DFT results

With strained cells' levels (r²SCAN, without spin-orbit coupling), we obtain for ZrSn₂Se₄ (Pbam, orthorhombic) (temperature: 900, bands: hse06, carriers: electrons, doping: 19) a CBM deformation potential E_def of 1.0 eV.
Calculations on higher manganese silicide Mn₄Si₇ with r²SCAN yield a total magnetic moment per atom of 0.00 μ_B/atom.
With Meep, on r²SCAN with the gap of G0W0@r²SCAN, we obtain for In4GaN5 (Cmc21) (gap: G0W0, wavelength: 193, period: 100, width: 30, height: 150) an extinction ratio of the wire grid at 193 nm of 43.8 dB and a TM transmittance of the wire-grid polarizer at 193 nm of 28 %.
Calculations on Na₄SrFe₃(PO₄)₄ (Pm, monoclinic) with r²SCAN+U yield an E_f of -2.43 eV/atom.
With r²SCAN, we obtain for the (114) surface of HoPt₇Ge₂ (I4/mmm, tetragonal) a surface energy σ of 1.62 J/m2.
With B3LYP, we obtain for Zn₃BeSe₄ (P4̄3m, cubic) a computed direct gap Eg^dir of 2.98 eV, a computed band gap with SOC of 2.84 eV, a ρ of 4.83 g/cm3 and a signed distance to the hull of all other phases (positive above) of 23 meV atom⁻¹.
With r²SCAN, we obtain for PtCu₅Zn₃ (Imm2, orthorhombic) a ρ of 10.40 g/cm3, a signed distance to the hull of all other phases (positive above) of 35 meV atom⁻¹, a cohesive energy of 3.46 eV/atom and an electronic density of states at the Fermi level N(EF) of 0.33 per eV per atom.
With HSE06+D3, we obtain for Nb₂S₃ (R3̄m, rhombohedral) a computed electronic band gap of 0.00 eV.
Calculations on InSiAsO₆ (P2/m, monoclinic) with HSE06 yield a computed direct gap Eg^dir of 4.64 eV, a computed band gap with SOC of 4.41 eV, a ρ of 5.84 g/cm3 and a signed distance to the hull of all other phases (positive above) of 45 meV atom⁻¹.
Calculations on GdAgTi₂O₆ (Pmc2₁, orthorhombic) with r²SCAN yield a total magnetic moment per atom of 0.00 μ_B/atom.
With HSE06, we obtain for corundum (aluminium oxide) (temperature: 300) a HSE06 BTE lattice thermal conductivity κL in the best-conducting direction at 300 K of 38.58 W m-1 K-1, an average isotopically pure lattice thermal conductivity at 300 K (BTE, HSE06) of 36.33 W m-1 K-1, a HSE06-BTE ratio of four-phonon to total scattering for heat-conducting modes at T = 300 K of 3.1 %, a MFP below which phonons contribute 50% of κ_lat at 300 K (HSE06, BTE) of 50.7 nm, a HSE06 lattice thermal conductivity in the a direction at 300 K from the phonon BTE of 35.12 W m-1 K-1 and a lattice thermal conductivity along the b axis at 300 K from the Boltzmann transport equation with HSE06 of 35.12 W m-1 K-1. Measurements on Al2O3 (R-3c) find a thermal conductivity of 0.3 W/(cm K) (corundum, in the basal plane, 298 K).
With r²SCAN, we obtain for the (10-2) surface of IrPtP4 (P21/c) a surface energy σ of 1.80 J/m2.
With r²SCAN+U, we obtain for NaFePO₄ (sodium iron(II) phosphate) (Pnma, orthorhombic) a computed electronic band gap of 3.44 eV.
With r²SCAN, we obtain for V₂WRe (P4₂/mmc, tetragonal) a total magnetic moment per atom of 0.00 μ_B/atom.
Calculations on Si16C15N (I-43m) with r²SCAN yield a G of 187 GPa and a Young's modulus of 441 GPa.
Calculations on K₄Pt (P4/mcc, tetragonal) with r²SCAN+rVV10 yield an E_f of 0.08 eV/atom.
With r²SCAN, we obtain for the (101̄4) surface of ZnNi(BO₃)₂ (R3̄, rhombohedral) (no spin) a surface energy σ of 1.00 J/m2.
With HSE06, we obtain for rutile GeO2 (P42/mnm) a computed direct gap Eg^dir of 3.82 eV, a computed band gap with SOC of 3.82 eV, a ρ of 6.25 g/cm3 and a signed distance to the hull of all other phases (positive above) of -457 meV atom⁻¹. As measured, it has a band gap of 4.68 eV (rutile) and a density of 6.239 g/cm³ (tetragonal, 298 K).
Calculations on Mg₃HgSe₄ (P4̄3m, cubic) with HSE06 yield a computed direct gap Eg^dir of 2.33 eV and a computed band gap with SOC of 2.20 eV.
Calculations on Sn6Bi3Sb (R3m) with r²SCAN+rVV10 yield an E_f of 0.06 eV/atom.
With r²SCAN, we obtain for PrW₂Si₂C (P4/mmm, tetragonal) an E_f of -0.39 eV/atom.
With r²SCAN+rVV10, we obtain for the (310) surface of AgSi₂SbAs₂ (Cmc2₁, orthorhombic) a surface energy σ of 0.62 J/m2.
With r²SCAN+rVV10, we obtain for NaSbTeO₆ (Pnn2, orthorhombic) a G of 53 GPa and a Young's modulus of 136 GPa.
With PBEsol, we obtain for BaLaSe₂ (R3̄m, rhombohedral) an E_f of -2.03 eV/atom.
With r²SCAN, we obtain for Zr₇B₁₀S₂ (P3̄m1, trigonal) a compression modulus of 216 GPa.
With HSE06, we obtain for Ba8HfTi7O24 (I4mm) a computed band gap with SOC of 3.34 eV.
With r²SCAN+rVV10, we obtain for Be₅Te₄S (P2₁, monoclinic) a compression modulus of 67 GPa.
Calculations on CaN₄ (Pnma, orthorhombic) (wavelength: 532, thickness: 10) with PBEsol yield a lowest of the three principal plasma energies of 2.02 eV, a plasma frequency anisotropy ωp,mid/ωp,max along the principal axes of 0.89, an energy width ΔE of the transparent range above the lowest plasmon resonance of 1.65 eV, a reflectivity at 532 nm of 59 %, a quasi-static Q_LSPR (−ε1/ε2) at 532 nm of 1.52 and a lightness in CIE L*a*b* colour space of 81.
Calculations on Al₅AsP₄ (Cmc2₁, orthorhombic) with HSE06 yield a computed direct gap Eg^dir of 2.87 eV.
With r²SCAN with the gap of HSE06, with independent particles, we obtain for LaBiO₂S (Cmcm, orthorhombic) an imaginary refractive index k of the film at 633 nm of 0.00 and a film RI at 633 nm of 2.63.
Calculations on ZnGa₂SnP₄ (I4̄2m, tetragonal) (temperature: 300) with r²SCAN yield a κL along the highest-κ direction at 300 K (r2SCAN, BTE) of 50.71 W m-1 K-1, a direction-averaged phonon thermal conductivity of the isotopically pure crystal at 300 K from the Boltzmann transport equation with r2SCAN of 56.87 W m-1 K-1, a relative weight of four-phonon processes in the scattering of heat-conducting phonons at 300 K (r2SCAN Boltzmann transport) of 13.5 %, a r2SCAN BTE mean free path Λ50 at 50% thermal conductivity accumulation at 300 K of 531.9 nm, a BTE-calculated LTC along the a axis at 300 K using r2SCAN of 50.71 W m-1 K-1 and a r2SCAN lattice thermal conductivity κL in the b direction at 300 K from the phonon Boltzmann equation of 50.71 W m-1 K-1.
Calculations on stannite Cu₂HgSiTe₄ (I4̄2m, tetragonal) (temperature: 600, bands: hse06, carriers: electrons, doping: 19) with strained cells' stresses (r²SCAN+rVV10) yield an input longitudinal modulus for the AMSET calculation of 89 GPa.